First-principles data

Formula, Space group, Method, Result
Ba₃La₂Cr₂Ti₃O₁₅, Cmmm, r2SCAN+U, electric field gradient V_zz at La -5.35 ×10²¹ V/m²; La quadrupolar asymmetry parameter η_Q 0.80; magnitude of e²qQ/h at the La site 26.7 MHz; position of the highest-frequency peak in the lanthanum NQR spectrum 5.33 MHz; electric field gradient V_zz at Cr -0.60 ×10²¹ V/m²; Cr quadrupolar asymmetry parameter η_Q 0.57
Mg₂VAu₈, C2/m, r2SCAN, maximum sphere-projected spin moment 2.39 μB
MnFe₂Ir, P4/mmm, r2SCAN, magnetization 0.42 T; spin polarization P at the Fermi energy -66 %
CaReO₄I, C2/m, r2SCAN+rVV10 shifted to the HSE06 gap, refractive index in the long-wavelength limit 1.87; optical permittivity ε_opt 3.48; optical constant n at 589 nm 1.95; optical birefringence (λ → ∞) 0.015; Δn(589 nm) 0.021; Abbe number 9.9